Calculated properties

Calculations on wurtzite InP (+1% uniaxial strain parallel to [0001]) with r2SCAN yield a lowest optical-branch frequency at the BZ center (negative for an imaginary mode) of 54.90 cm-1. With GFN1-xTB (tight binding), we obtain for Ag3CuCl2Br2 (space group R-3m) a lowest optical-branch frequency at the BZ center (negative for an imaginary mode) of 39.20 cm-1. Calculations on ZrOSe (space group F4̄3m) with PBEsol yield a lowest optical-branch frequency at the BZ center (negative for an imaginary mode) of -115.9 cm-1. With PBEsol, we obtain for AgCuPdSb (space group F-43m) a lowest optical-branch frequency at the BZ center (negative for an imaginary mode) of 104.5 cm-1. Calculations on romarchite (SnO) (biaxial ε∥ = +0.8%, (001) plane) with PBE+D3(BJ) yield a lowest optical-branch frequency at the BZ center (negative for an imaginary mode) of 109.6 cm-1. With r2SCAN, we obtain for Ga8As7P (space group P3m1) a lowest optical-branch frequency at the BZ center (negative for an imaginary mode) of 32.27 cm-1. Calculations on Na₂F (space group P3̄m1) with PET-OMat-S (machine-learned potential) yield a lowest optical-branch frequency at the BZ center (negative for an imaginary mode) of 111.9 cm-1. Calculations on ordered Si₀.₃₇₅Ge₀.₆₂₅ (space group P4̄3m) (biaxial ε∥ = +1%, (001) plane) with PBE yield a lowest optical-branch frequency at the BZ center (negative for an imaginary mode) of 87.65 cm-1.